Simulation summary

Crystal  Space group  Functional  Stiffness matrix element C11 [GPa]  Stiffness matrix element C12 [GPa]  Stiffness matrix element C44 [GPa]
LaPt4Si12  Im-3  r2SCAN meta-GGA  192  117  9.9